{"compound": "PtAl2", "space_group": "Fm-3m", "system": "fluorite-type structure, under a constant hydrostatic pressure of 4 GPa, in tension along [111], other stresses relaxed, stress and strain counted from the hydrostatic state", "method": "RPBE", "true tensile stress at 1% strain [GPa]": 1.20, "true tensile stress at 2.5% strain [GPa]": 2.80, "true tensile stress at 5% strain [GPa]": 5.52, "true tensile stress at 7.5% strain [GPa]": 7.89, "true tensile stress at 10% strain [GPa]": 9.85, "true tensile stress at 12.5% strain [GPa]": 11.2}